According to HSE06+D3(BJ), monoclinic hafnium tin titanium selenide (HfSnTiSe<sub>6</sub>) [Cm] (remark: doubtful: the cell and its end members may not have kept one structure) has an energy of mixing ΔE<sub>mix</sub> (reference states: Hf<sub>2</sub>TiSe<sub>6</sub> and Sn<sub>2</sub>TiSe<sub>6</sub>, both in space group C2/m) of 12.04 meV atom⁻¹.